UTi3S8 (C2/m) by r²SCAN+rVV10 => 6d orbital population per U atom (occupied states) 2.7, 5f orbital population per U atom (occupied states) 2.9, occupied U 5f band centre relative to EF -1.28 eV, 3d orbital population per Ti atom (occupied states) 2.6, 3p orbital population per S atom (occupied states) 4.5, occupied S 3p band centre relative to EF -3.28 eV
LaIrPH (P4/nmm) by r2SCAN => 5d orbital population per La atom (occupied states) 2.1, occupied La 5d band centre relative to EF -3.40 eV, 4f orbital population per La atom (occupied states) 0.2, occupied La 4f band centre relative to EF -2.19 eV, 5d orbital population per Ir atom (occupied states) 7.7, occupied Ir 5d band centre relative to EF -4.17 eV
ThOI (R-3m) by r²SCAN+rVV10 => 5p orbital population per I atom (occupied states) 5.2, centroid of the occupied I 5p PDOS (E_VBM = 0) -4.19 eV
SrAlSi (P-6m2) by r2SCAN => 3p orbital population per Al atom (occupied states) 2.5, occupied Al 3p band centre relative to EF -3.19 eV, 3p orbital population per Si atom (occupied states) 3.5, occupied Si 3p band centre relative to EF -2.97 eV
YMnGe3 (P63/mmc) by r2SCAN => 4d orbital population per Y atom (occupied states) 2.1, occupied Y 4d band centre relative to EF -3.61 eV, 3d orbital population per Mn atom (occupied states) 5.8, occupied Mn 3d band centre relative to EF -2.95 eV, 4s orbital population per Ge atom (occupied states) 1.4, occupied Ge 4s band centre relative to EF -9.16 eV
Y8CN3S4 (R-3m) by r2SCAN => 4d orbital population per Y atom (occupied states) 1.7, occupied Y 4d band centre relative to EF -3.58 eV, 2p orbital population per C atom (occupied states) 3.4, occupied C 2p band centre relative to EF -2.33 eV, 2p orbital population per N atom (occupied states) 4.2, occupied N 2p band centre relative to EF -3.74 eV
MgAl5 (P-6m2) by r2SCAN => 3p orbital population per Al atom (occupied states) 2.1, occupied Al 3p band centre relative to EF -4.29 eV
YMgRh2 (P4/mmm) by r2SCAN => 4d orbital population per Y atom (occupied states) 2.1, occupied Y 4d band centre relative to EF -2.29 eV, 4d orbital population per Rh atom (occupied states) 8.6, occupied Rh 4d band centre relative to EF -2.02 eV